First-principles data

[GGA-PBEsol] YAgS2 (space group P3m1, #156): G_Hill = 19.25 GPa, isotropic Young's modulus in the Voigt–Reuss–Hill (VRH) scheme = 53.08 GPa, C11 = 116.8 GPa, C12 = 52.94 GPa, C13 = 52.10 GPa, C33 = 106.9 GPa
[PET-OMAD-S (machine-learned potential)] Pd3Pt3Pb14 (space group R3m, #160): G_Hill = 12.07 GPa, isotropic Young's modulus in the Voigt–Reuss–Hill (VRH) scheme = 34.15 GPa, highest Gamma-point phonon wavenumber of the calculated cell = 126.4 1/cm, isotropic Poisson ratio (VRH) = 0.415, longitudinal acoustic velocity (polycrystalline average) = 2.554 km s⁻¹, transverse elastic wave velocity in the polycrystal = 0.972 km s⁻¹
[MACE-MPA-0 (machine-learned potential)] Ti3Cr3Si2 (space group R32, #155): G_Hill = 101.4 GPa, isotropic Young's modulus in the Voigt–Reuss–Hill (VRH) scheme = 257.2 GPa, highest Gamma-point phonon wavenumber of the calculated cell = 339.6 1/cm, E_mix (ref. Ti3Si and Cr3Si, both Pm-3n) = -44.09 meV atom⁻¹, isotropic Poisson ratio (VRH) = 0.268, longitudinal acoustic velocity (polycrystalline average) = 7.548 km s⁻¹
[PET-OMAD-S (machine-learned potential)] Mg2PdIn (space group P4/mmm): G_Hill = 37.23 GPa, isotropic Young's modulus in the Voigt–Reuss–Hill (VRH) scheme = 96.05 GPa, isotropic Poisson ratio (VRH) = 0.290, longitudinal acoustic velocity (polycrystalline average) = 4.517 km s⁻¹, transverse elastic wave velocity in the polycrystal = 2.457 km s⁻¹, Debye characteristic temperature from elastic data = 310.4 K
[r²SCAN] InGaSSe (space group Pmn2_1, #31) (remark: doubtful: it relaxed to a cell whose proportions differ from the given one's by over 8%): G_Hill = 17.52 GPa, isotropic Young's modulus in the Voigt–Reuss–Hill (VRH) scheme = 41.88 GPa, isotropic Poisson ratio (VRH) = 0.195, longitudinal acoustic velocity (polycrystalline average) = 3.067 km s⁻¹, transverse elastic wave velocity in the polycrystal = 1.887 km s⁻¹
[PET-OMat-S (machine-learned potential)] SrZnGa (space group P63/mmc) (remark: doubtful: it relaxed to a cell whose proportions differ from the given one's by over 8%): G_Hill = 19.64 GPa, isotropic Young's modulus in the Voigt–Reuss–Hill (VRH) scheme = 49.72 GPa, C11 = 79.69 GPa, C12 = 23.16 GPa, C13 = 29.05 GPa, C33 = 31.69 GPa
[MACE-MPA-0 (machine-learned potential)] Be2HgZnS4 (space group Cm, #8): G_Hill = 32.25 GPa, isotropic Young's modulus in the Voigt–Reuss–Hill (VRH) scheme = 84.05 GPa, isotropic Poisson ratio (VRH) = 0.303, longitudinal acoustic velocity (polycrystalline average) = 4.997 km s⁻¹, transverse elastic wave velocity in the polycrystal = 2.655 km s⁻¹, Debye characteristic temperature from elastic data = 332.8 K
[GGA-PBEsol] SrRh2SiGe (space group P4/nmm): G_Hill = 47.14 GPa, isotropic Young's modulus in the Voigt–Reuss–Hill (VRH) scheme = 125.9 GPa, C11 = 183.5 GPa, C12 = 109.6 GPa, C13 = 100.3 GPa, C33 = 163.3 GPa
[GGA-PBEsol] Ru2OsP12 (space group P1, #1): G_Hill = 112.4 GPa, isotropic Young's modulus in the Voigt–Reuss–Hill (VRH) scheme = 275.6 GPa, highest Gamma-point phonon wavenumber of the calculated cell = 529.0 1/cm, median energy of optical transitions = 3.957 eV, E_mix (ref. OsP4 and RuP4, both P-1) = 0.590 meV atom⁻¹, isotropic Poisson ratio (VRH) = 0.226
[PET-MAD-S 1.6+D3(BJ) (machine-learned potential)] Ge2TeSSe2 (space group P2_1, #4): G_Hill = 8.50 GPa, isotropic Young's modulus in the Voigt–Reuss–Hill (VRH) scheme = 21.32 GPa, highest Gamma-point phonon wavenumber of the calculated cell = 371.6 1/cm, isotropic Poisson ratio (VRH) = 0.254
[PET-MAD-S 1.6 (machine-learned potential)] LaNb2Al4 (space group I4/mmm, #139): G_Hill = 55.72 GPa, isotropic Young's modulus in the Voigt–Reuss–Hill (VRH) scheme = 140.0 GPa, C11 = 181.7 GPa, C12 = 57.81 GPa, C13 = 62.99 GPa, C33 = 138.2 GPa
[PET-OMat-S+D3(BJ) (machine-learned potential)] ordered HfSe1.25S0.75 (space group Pm, #6): G_Hill = 23.73 GPa, isotropic Young's modulus in the Voigt–Reuss–Hill (VRH) scheme = 58.83 GPa, E_mix (ref. HfS2 and HfSe2, both R-3m) = 3.508 meV atom⁻¹, isotropic Poisson ratio (VRH) = 0.240
[r²SCAN] CuAgAl2Te4 (space group I-4, #82): G_Hill = 21.98 GPa, isotropic Young's modulus in the Voigt–Reuss–Hill (VRH) scheme = 57.79 GPa, E_mix (ref. CuAlTe2 and AgAlTe2, both I-42d) = 6.939 meV atom⁻¹, isotropic Poisson ratio (VRH) = 0.315, longitudinal acoustic velocity (polycrystalline average) = 3.926 km s⁻¹, transverse elastic wave velocity in the polycrystal = 2.042 km s⁻¹
[HSE] PbCd3SeS3 (space group Cm, #8): G_Hill = 11.72 GPa, isotropic Young's modulus in the Voigt–Reuss–Hill (VRH) scheme = 31.52 GPa, E_mix (ref. PbCd3S4 and PbCd3Se4, both Cm) = -1.156 meV atom⁻¹, isotropic Poisson ratio (VRH) = 0.345, longitudinal acoustic velocity (polycrystalline average) = 3.014 km s⁻¹, transverse elastic wave velocity in the polycrystal = 1.465 km s⁻¹
[r²SCAN] LaInSe2 (space group R-3m, #166): G_Hill = 18.85 GPa, isotropic Young's modulus in the Voigt–Reuss–Hill (VRH) scheme = 48.31 GPa, C11 = 64.84 GPa, C12 = 21.63 GPa, C13 = 25.49 GPa, C33 = 55.61 GPa
[SevenNet-l3i5 (machine-learned potential)] Ca7ZnRu2O12 (space group R32, #155): G_Hill = 39.41 GPa, isotropic Young's modulus in the Voigt–Reuss–Hill (VRH) scheme = 105.2 GPa, highest Gamma-point phonon wavenumber of the calculated cell = 619.8 1/cm, E_mix (ref. Ca4RuO6 and Zn4RuO6, both R-3c) = -20.11 meV atom⁻¹, isotropic Poisson ratio (VRH) = 0.335, longitudinal acoustic velocity (polycrystalline average) = 6.027 km s⁻¹
[SevenNet-0 (machine-learned potential)] Pt2NiAl4 (space group R-3m, #166): G_Hill = 20.57 GPa, isotropic Young's modulus in the Voigt–Reuss–Hill (VRH) scheme = 58.65 GPa, C11 = 182.6 GPa, C12 = 126.7 GPa, C13 = 99.38 GPa, C33 = 175.3 GPa
[r2SCAN+D3(BJ)] AlSnTe (space group C2/m, #12): G_Hill = 16.23 GPa, isotropic Young's modulus in the Voigt–Reuss–Hill (VRH) scheme = 40.60 GPa, isotropic Poisson ratio (VRH) = 0.251
[GGA-PBEsol] RbBaRhF6 (space group F-43m, #216): G_Hill = 18.90 GPa, isotropic Young's modulus in the Voigt–Reuss–Hill (VRH) scheme = 49.14 GPa, C11 = 71.08 GPa, C12 = 25.87 GPa
[SevenNet-0 (machine-learned potential)] Ta8HfVB12 (space group C2/m, #12): G_Hill = 89.89 GPa, isotropic Young's modulus in the Voigt–Reuss–Hill (VRH) scheme = 243.0 GPa, highest Gamma-point phonon wavenumber of the calculated cell = 664.0 1/cm, E_mix (ref. Ta4VB6 and Ta4HfB6, both Cmmm) = 17.89 meV atom⁻¹, isotropic Poisson ratio (VRH) = 0.352, longitudinal acoustic velocity (polycrystalline average) = 5.579 km s⁻¹
[SevenNet-l3i5 (machine-learned potential)] FeCoPt2 (space group Cm, #8): G_Hill = 70.09 GPa, isotropic Young's modulus in the Voigt–Reuss–Hill (VRH) scheme = 193.3 GPa, isotropic Poisson ratio (VRH) = 0.379, longitudinal acoustic velocity (polycrystalline average) = 4.813 km s⁻¹, transverse elastic wave velocity in the polycrystal = 2.124 km s⁻¹, Debye characteristic temperature from elastic data = 299.8 K
[MACE-MPA-0+D3(BJ) (machine-learned potential)] InGaAl2S4Se2 (space group Cm): G_Hill = 17.56 GPa, isotropic Young's modulus in the Voigt–Reuss–Hill (VRH) scheme = 44.18 GPa, highest Gamma-point phonon wavenumber of the calculated cell = 466.1 1/cm, E_mix (ref. InAlS2Se and GaAlS2Se, both Cmc21) = 5.513 meV atom⁻¹, isotropic Poisson ratio (VRH) = 0.258
[Stillinger-Weber (force field)] Hg6Cd2Se3STe4 (space group Pm): G_Hill = 18.27 GPa, isotropic Young's modulus in the Voigt–Reuss–Hill (VRH) scheme = 48.53 GPa, highest Gamma-point phonon wavenumber of the calculated cell = 335.6 1/cm, E_mix (ref. Hg3CdSe2Te2 and Hg3CdS2Te2, both R3m) = 2.707 meV atom⁻¹, isotropic Poisson ratio (VRH) = 0.328, longitudinal acoustic velocity (polycrystalline average) = 3.076 km s⁻¹
[PET-OMAD-S (machine-learned potential)] InAl4P3Sb2 (space group R3m, #160): G_Hill = 28.73 GPa, isotropic Young's modulus in the Voigt–Reuss–Hill (VRH) scheme = 74.93 GPa, C11 = 105.1 GPa, C12 = 44.41 GPa, C13 = 38.28 GPa, C33 = 121.8 GPa